Computed values

CaMnSb2 (No. 129), (101) face, top layer Sb, then MnSb / r²SCAN+rVV10 / γ_surf 0.8 J/m2
SrZn4Ge3 (No. 123), (102) face, top layer Zn, then Ge / DFT-r2SCAN / γ_surf 0.6 J/m2
Sr3In2P4 (No. 58), (110) face, top layer P, then In, Sr and P / r²SCAN+rVV10 / γ_surf 0.9 J/m2
Cu2GaAlTe4 (I-42m), (101) surface, ending in half a plane of Ga over Te / r²SCAN+rVV10 / γ_surf 0.7 J/m2
Ba2PtO3 (No. 71), (110) face, top layer half a layer of O, then Ba2PtO2 / DFT-r2SCAN / γ_surf 0.7 J/m2
SnWO4 (P213), (100) surface, ending in O over O / DFT-r2SCAN / γ_surf 0.3 J/m2
β-Zn2P2O7, (110) face, top layer 2 O, then Zn / DFT-r2SCAN / γ_surf 0.5 J/m2
PdCrSbO6 (No. 102), (110) face, top layer 3 O, then Pd2Cr2Sb2O6 / r²SCAN+U / γ_surf 1.1 J/m2
SrPtZn (No. 62), (001) face, top layer Sr, then Pt / DFT-r2SCAN / γ_surf 0.9 J/m2
Ti5Al2C3 MAX phase, (10-11) face, top layer half a layer of Ti, then Al, Ti and Ti / DFT-r2SCAN / γ_surf 3.0 J/m2
CaLaTi2O6 (No. 31), (010) face, top layer 2 O, then Ca / DFT-r2SCAN / γ_surf 1.3 J/m2
orthorhombic Sr2Si (Pnma), (100) surface, ending in Sr over Sr and 2 Si / DFT-r2SCAN / γ_surf 0.6 J/m2
PtPS4 (P-1), (101) surface, ending in S over S and 2 S / r²SCAN+rVV10 / γ_surf 0.1 J/m2
breyite (CaSiO3) (No. 2), (001) face, top layer 2 O, then O / DFT-r2SCAN / γ_surf 0.5 J/m2
CeAu2In (No. 225), (100) face, top layer half a layer of Au, then CeIn / DFT-r2SCAN / γ_surf 1.1 J/m2
KHC2O4 (No. 14), (010) face, top layer KO, then O / r²SCAN+rVV10 / γ_surf 0.4 J/m2
C16H10N4O8Zn2 (No. 14), (10-1) face, top layer 2 O (out of H2O4), then half a layer of C, H2O2 (out of H2O4) and CN / r²SCAN+rVV10 / γ_surf 0.3 J/m2
KAu(SO4)2 (C2/c), (100) surface, ending in O over S, O and O / DFT-r2SCAN / γ_surf 0.2 J/m2
YAg2Si2 (No. 139), (112) face, top layer Si, then YAg2 / DFT-r2SCAN / γ_surf 1.1 J/m2
CsSbS2 (No. 14), (010) face, top layer S, then Sb / r²SCAN+rVV10 / γ_surf 0.3 J/m2
Ag2ZnMnO4 (No. 10), (11-1) face, top layer O, then O and Ag2ZnMn / r²SCAN+U / γ_surf 0.8 J/m2
Ag2PdF6 (No. 136), (001) face, top layer Ag, then 2 F / DFT-r2SCAN / γ_surf 0.4 J/m2
Cu2AuGaTe4 (No. 121), (101) face, top layer half a layer of Au, then Te / r²SCAN+rVV10 / γ_surf 0.5 J/m2
TlGaI4 (No. 14), (010) face, top layer I (out of GaI), then I, I, Ga (out of GaI), I, Tl, Tl, I, GaI, I, I, I, I, GaI and I / r²SCAN+rVV10 / γ_surf 0.1 J/m2
BaAu2Sn2 (No. 129), (100) face, top layer BaAu2Sn2, then BaAu2Sn2 / DFT-r2SCAN / γ_surf 0.7 J/m2
V5Sb4 (No. 87), (310) face, top layer Sb, then V, Sb and V / DFT-r2SCAN / γ_surf 0.7 J/m2
HfTi4N4 (No. 87), (101) face, top layer Ti, then N and Ti / DFT-r2SCAN / γ_surf 2.5 J/m2
NH4AsO2 (P21/c), (10-1) surface, ending in HAs over HO2 / r²SCAN+rVV10 / γ_surf 0.3 J/m2
SrS3 (No. 41), (010) face, top layer S, then SrS / r²SCAN+rVV10 / γ_surf 0.4 J/m2
FePt2Zn (P4/mmm), (001) surface, ending in half a plane of Zn over Pt / DFT-r2SCAN / γ_surf 1.8 J/m2
post-perovskite MgGeO3, (011) face, top layer O, then O and O / DFT-r2SCAN / γ_surf 1.0 J/m2
SrCu4SbP2 (P4/mmm), (100) surface, ending in half a plane of Cu2P2 over SrCu2Sb / DFT-r2SCAN / γ_surf 0.8 J/m2